First-principles data

At the r²SCAN level, the O site occupied by N in a stack of amorphous SiO2 between two Mo(110) contacts with an extra 1.8 O per nm² (2-fold Si-coordinated site in a-SiO2, 4.7 Å from the electrode's outermost plane at interface 1, 8.9×10¹³ cm⁻²) (remark: one site in one model; includes a wider rearrangement of the stack; not checked against measurements) shows an E^f at E_F of the metal electrode, vs. N2 and O2 molecules of 4.00 eV.

According to PBE0-D3(BJ), gaseous V(NtBu)(NEt2)3 has a closest V-N separation between the central atom and its ligands of 1.630 Å, an upper end of the range of central V to ligand N distances of 1.875 Å, a q_IAO of the central V of 1.22 e and an atoms-in-molecules (AIM) charge of the central V atom of 2.02 e.

According to r²SCAN, an In atom (with a share of the trapped electrons; neighbours O at 2.06, 2.13, 2.23 and 2.27 Å; nearest metal In at 2.71 Å; 2.03 Å from the defect) at an O vacancy holding one H (charge -1; as H on metal; the missing O was bonded to 2 In and 1 Ga; nearest metals In at 2.0 Å, In at 2.0 Å, In at 3.4 Å, In at 3.4 Å and In at 3.5 Å) in amorphous indium gallium oxide with an atomic In:Ga ratio of 3:1 (remark: such values missed their lab check, which had only other elements; a learned potential made the glass; metals trap two of the electrons, and in HSE06 such forms are almost never as stable as charge +1) has a ¹¹⁵In quadrupolar coupling constant C_Q of 324 MHz and an electric-field-gradient (EFG) asymmetry η of 0.83.

At the HSE06 ΔSCF on r2SCAN+rVV10 geometries level, a C atom (bonded to 2 H, C and Ga; one of 3 alike) of intact adsorbed GaEt3 on a-InGaZnO4 (6.9 OH/nm²) (areal coverage of 0.86 per square nanometer) (remark: not checked against measurements; one small patch, and a learned potential made the glass; the surface is metastable, as it has a lower form) shows a core-level C 1s binding-energy shift (relative to C bonded to 2 H, C and Ga in gaseous GaEt3) of -1.30 eV.

According to r²SCAN, an O atom (bonded to 1 In and 3 Zn; to 1 In and 4 Zn without the defect; 2.80 Å from the defect) at an O vacancy holding one H (charge +1; as H on metal; the missing O was bonded to 2 In and 2 Zn; nearest metals Zn at 1.8 Å, In at 2.2 Å, In at 2.4 Å, Zn at 2.6 Å and Zn at 3.0 Å) in amorphous indium zinc oxide with an atomic In:Zn ratio of 1:3 (remark: such values missed their lab check; a learned potential made the glass; the sign means little, as η is near 1) has a ¹⁷O quadrupolar coupling constant C_Q of 3.68 MHz and an electric-field-gradient (EFG) asymmetry η of 0.98.

At the optB88-vdW//rev-vdW-DF2 level, the surface reaction NH2(ads) + O(ads) → NH(ads) + OH(ads) on Ni(111) (remark: the same calculation in rev-vdW-DF2 missed its lab check) shows an activation barrier with respect to the separately adsorbed reactants of 1.06 eV.

At the r2SCAN+rVV10 level, polar orthorhombic ZrO2 (space group Pca2₁) ((101)-oriented film, +2% biaxial strain) shows a calculated density of 5.901 g cm⁻³ and an effective frequency of the polar lattice vibrations of 285 1/cm.

According to HSE06 on r2SCAN geometries, an O atom (bonded to 2 In and 1 Zn; 3.56 Å from the defect) at an O vacancy holding two H (charge +2; as one H on metal and a hydroxyl; the missing O was bonded to 2 In and 2 Zn; nearest metals In at 2.2 Å, In at 2.6 Å, Zn at 2.7 Å, Zn at 3.0 Å and In at 3.8 Å) in amorphous 2:1:2 indium-gallium-zinc oxide (remark: such values missed their lab check; a learned potential made the glass; the structure isn't a minimum in HSE06) has a ¹⁷O quadrupolar coupling constant C_Q of 6.05 MHz.